Simulation summary

formula	symmetry	case	theory	remark	volume [Å³ per atom]
orthorhombic VMoN₂	Pmma, #51	-	r2SCAN	-	9
hexagonal Ag₂PbGeO₄	P-6m2, #187	-	r2SCAN	-	16
monoclinic Ta₂Mo₃	C2/m, #12	-	r2SCAN	-	17
tetragonal SrMnInP	P4/nmm, #129	-	r2SCAN	-	25
MgMnMo2O8	P2	-0.5% biaxial strain in the (010) plane	r2SCAN	-	11
orthorhombic HfTiCr₄	Pmma, #51	uniaxial strain ∥ [100]: -1.5%	r2SCAN	-	14
rhombohedral CsKInBi	R3m, #160	under 0.5 GPa pressure	PBEsol	-	41
Ag2SnGeSi2P6	P1	P1 order with 43% unlike pairs	PET-MAD-S 1.6 (machine-learned potential)	-	21
cubic LaSi₃	Pm-3m, #221	-	PBEsol	-	19
tetragonal ZnCoS₂	P-4m2, #115	-	LDA	-	17
hexagonal GaBr₂I	P6₃/mmc, #194	-	r2SCAN	-	40
SrCa4Ag5	P4/mmm	+0.5% biaxial strain in the (001) plane	PBEsol	-	25
rhombohedral Nb₃Co₂Mo₂	R-3m, #166	-	r2SCAN	-	15
tetragonal Sr₂FePbO₆	I4/m, #87	-	PBEsol	not the ground state	13
Li2AlH5	P4/mmm	-	r2SCAN	-	10
rhombohedral NaLaZr₂O₆	R3, #146	uniaxial strain ∥ [1-100]: -1.5%	PBEsol	-	13